DFT results

BaNiS3 in #194 by DFT (PBEsol) -> volume 20.5 A^3/atom
Ni3Pt in #139 by DFT-LDA -> volume 11.3 A^3/atom
AlB2 (aluminum diboride) in #191 by AM05 -> volume 8.4 A^3/atom